At the r²SCAN + T-matrix and Boltzmann transport level, O on Sb's site in AlSb in F-43m (charge +1, O relaxed off the site, no free-carrier scattering, 1e20 defects/cm³) (remark: this method missed its lab check on dopants that give free carriers; the defect's scattering is probably a little low) shows a κ_ph at 300 K for a 20 nm phonon-boundary scattering length of 3.30 W/mK, a κ_ph at 300 K for a 100 nm phonon-boundary scattering length of 5.40 W/mK and a κ_ph at 300 K for a 1000 nm phonon-boundary scattering length of 8.43 W/mK.
According to rev-vdW-DF2, the transition state for diffusion of Cl into the Al/Ni-terminated NiAl(110) surface (1.4 Cl atoms/nm², between its most stable site on the surface and that 2.15 to 4.3 Å deep) (remark: the saddle leads to a state with a displaced host atom) has a height of the chlorine atom over the uppermost atoms of the pristine surface of -2.42 Å, a d_min(Cl–Ni) of 2.16 Å, a d_min(Cl–Al) of 2.26 Å and a Bader charge on Cl of -0.94 e.
At the RPBE//r²SCAN+rVV10 level, the reaction O-GaEt2* + O3 → O-GaEt(CH2CH2-OOOH)* (oxidant's insertion; following O-H* + GaEt3 → O-GaEt2* + C2H6; the grafted Ga is bonded to one O and one OH of the surface) on β-Ga2O3(010), hydroxylated, terminal OH 5.8 nm⁻², bridging OH 5.8 nm⁻² (1.37 nm² simulation cell) (remark: not checked against measurements; an electron probably moves on adsorption; its electronic state is in doubt; the surface has already gained unpaired spins) shows an E_ads of the unreacted molecule (negative = bound) of -0.35 eV.
According to r2SCAN meta-GGA, an O atom (bonded to 2 In and 2 Zn; 2.91 Å from the defect) at an O vacancy holding one H (charge +1; as H on metal; the missing O was bonded to 1 In and 3 Zn; nearest metals Zn at 1.7 Å, Zn at 2.2 Å, In at 2.2 Å, Zn at 2.5 Å and Zn at 3.2 Å) in amorphous In-Zn oxide (In:Zn = 1:3) (remark: not checked against measurements; a learned potential made the glass; without the cell's charged background, about 0.2 eV higher per unit of positive charge; with the core hole its sign may differ) has a ΔE_B(O 1s, initial state) with respect to the pristine-film O average of -0.21 eV and an initial-state O 1s core-level binding energy shift relative to the same atom in the defect-free structure of -0.20 eV.
At the r2SCAN meta-GGA level, an In atom (bonded to 6 O at 2.09 to 2.27 Å) in amorphous indium zinc oxide with an atomic In:Zn ratio of 1:1 (defect-free, melt-quenched sample 7) (remark: such values missed their lab check, which had only other elements; a learned potential made the glass) shows a nuclear quadrupole interaction constant C_Q(¹¹⁵In) of 163 MHz and a η_Q of 0.34.
At the r2SCAN meta-GGA level, migration of the C interstitial in hexagonal niobium nitride in No. 187 (equilibrium site C in place of an ejected N, saddle of highest energy on the (001) in-plane path, C with 2 nearest N) shows a minimum C-N distance of 1.57 Å, a separation of the carbon atom from the closest ideal C-neighboring nitrogen lattice site of 1.62 Å and a C hop length of 2.16 Å.
At the HSE06 on HSE06+D3(BJ) geometries level, an O atom (bonded to 1 H at 0.97 Å and 2 Hf at 2.11 to 2.16 Å; bonded to the added H; 0.8 Å into the amorphous HfO2 from the interface) at a Se vacancy with added 2 H (charge +2; 1.3 Å into the monolayer WSe2 from the interface) in a stack of amorphous HfO2 on single-layer WSe2 (remark: one small model of the interface) shows a ground-state intrinsic atomic orbital charge q_IAO of O of -0.78 e.
At the rev-vdW-DF2 level, the reaction Cu(P(CH3)3)(acac)* → Cu(P(CH3)3)* + acac* on Al-terminated θ-CuAl2(001) precovered with 15.9 Al per nm² (1.83 nm² cell, acac: acetylacetonate) (remark: this method missed its lab check on clean surfaces' barriers; an adsorbed state may be short-lived; the saddle has no imaginary mode on a rigid slab) shows a transition-state energy relative to the adsorbed reactant of 0.04 eV.
At the TASK level, an N vacancy with added H near the interface of HfO2 on GaN(0001) (1.5 Å into the GaN from interface 1, the Ga face, (0001), of GaN against HfO2) (remark: one site in one model; the passivant doesn't stay bonded at the defect; includes a wider rearrangement of the stack; its depth differs with its charge; the same calculation in HSE06 missed its lab check) shows a thermodynamic charge-state transition energy (+4/+2) from the valence band top of GaN of 1.65 eV and a thermodynamic charge-state transition energy (+2/0) from the valence band top of GaN of 2.49 eV.
At the LAK on r²SCAN geometries level, an O atom (bonded to 3 In and 1 Ga; 2.67 Å from the defect) at an O vacancy holding one H (charge +1; as H on metal; the missing O was bonded to 4 In; nearest metals In at 2.2 Å, In at 2.2 Å, In at 2.4 Å, In at 2.6 Å and In at 3.6 Å) in amorphous indium gallium oxide with an atomic In:Ga ratio of 2:1 (remark: such values missed their lab check; a learned potential made the glass) shows a C_Q (e²qQ/h) of ¹⁷O of 2.77 MHz.
According to HSE06 hybrid DFT, interstitial Si near the interface of HfO2/SiO2 on Si(001) (2.5 Å into the amorphous HfO2 from interface 2, the first interface of SiO2 with HfO2, bonded to 1 Hf + 3 O at charge +2, bonded to 1 Hf + 3 O at charge 0) (remark: one site in one model) has a net spin magnetic moment in charge state +2 of 0.00 Bohr magnetons, a minimum bond length at the Si atom (Si–O bond), charge state +2 of 1.710 Å and an IAO charge on the silicon atom (q = +2) of 0.95 e.
At the r²SCAN+rVV10 level, a single Zn adatom on α-cristobalite SiO2(101) with 4.9 single silanols per nm² (adsorbed without reacting with the surface) (remark: this method missed its lab check) shows an energy gain on adsorption of an isolated atom, E(slab) + E(free atom) − E(adatom/slab) of 0.16 eV.